DFT results

compound, space group, system, functional, remark, result
scheelite-type LuVO4, I41/a, "(101) surface, 4.5 Å film", PET-MAD-S 1.6 (machine-learned potential), -, surface formation energy 0.80 J/m²
silver(I) arsenate, "P-43n, No. 218", "copper replacing arsenic, sublattice concentration 1/4", r²SCAN+rVV10, -, substitution energy 5.39 eV
S2Sc3Se2 (110) surface, "C2/m, No. 12", 3.5 Å thick film, WC, -, vacuum work function 4.13 eV
As4Ca2In2Sr, "C2/m, No. 12", -, HSE06 hybrid DFT, -, calculated VBM–CBM gap 1.04 eV
NbRu6Ta2Ti3, "I4mm, No. 107", "neutral ruthenium antisite on the titanium site (site 3 of 3), 24 atoms per supercell", r2SCAN meta-GGA, -, average outward relaxation of the first-neighbor shell around the defect 0.075 Å; maximum host-atom displacement 0.269 Å
CaSi2Zn2 (100) surface, "I4/mmm, No. 139", 6.3 Å thick film, r2SCAN meta-GGA, -, vacuum work function 4.13 eV
ScGaO3, R3, "neutral Sc interstitial, 40-atom cell", HSE06 hybrid DFT, -, calculated largest spacing between adjacent energy levels near the Fermi level 2.702 eV; calculated occupied-unoccupied gap 0.000 eV
MgInBi, F-43m, "neutral Mg interstitial, 24-atom cell", DFT-LDA, doubtful, cell spin magnetic moment 0.000 Bohr magnetons
ordered Ga0.7Al0.3, "P-1, No. 2", "germanium replacing gallium (site 4 of 4), sublattice concentration 1/28", DFT (PBEsol), "doubtful: the cells may differ in a second way, such as a distortion that only some of them made, so their differences needn't come from the stated change", substitution energy 0.15 eV
Mo4Si10V, "I4/mmm, No. 139", -, rev-vdW-DF2, doubtful: it includes the strain energy of another functional's geometry, formation energy per atom -0.46 eV atom⁻¹
Au2Te2Y7, "Imm2, No. 44", -, HSE06 hybrid DFT, -, "near-Fermi-level density of states (DOS, window half-width ≈ 0.4 eV) 0.670 states/eV per atom"
GeHfRu2 (110) surface, "Fm-3m, No. 225", 6.6 Å thick film, r²SCAN+SOC, -, vacuum work function 4.25 eV